Computed values

We ran PBEsol on r²SCAN geometries on substitutional P on the Ta site in amorphous Ta50N32O18 (avg. over sites) (remark: not checked against measurements; a learned potential made the glass; other atoms move most in some hops; some hops differ from the host atom's; only 2 sites gave a value; sites were chosen for an easy hop of the host's atom) and found that its activation energy of the vacancy hop relative to Ta's own (barrier difference less binding) is 0.45 eV.
When substitutional Bi on the Ta site in amorphous Cu50Ta50 (avg. over sites) is calculated with RPBE on r²SCAN geometries (remark: the same calculation in r2SCAN missed its lab check; a learned potential made the glass; some hops end in hardly any well; only 2 sites gave a value; sites were chosen for an easy hop of the host's atom), the activation energy of the vacancy hop relative to Ta's own (barrier difference less binding) is -0.86 eV.
When substitutional Sb on the Ta site in amorphous TaB2 (avg. over sites) is calculated with RPBE on r²SCAN geometries (remark: not checked against measurements; a learned potential made the glass; only 2 sites gave a value; sites were chosen for an easy hop of the host's atom), the activation energy of the vacancy hop relative to Ta's own (barrier difference less binding) is -1.94 eV.
When substitutional V on the Ta site in amorphous Cu50Ta50 (avg. over sites) is calculated with r²SCAN (remark: this method missed its lab check; a learned potential made the glass; only 2 sites gave a value; sites were chosen for an easy hop of the host's atom), the activation energy of the vacancy hop relative to Ta's own (barrier difference less binding) is 0.18 eV.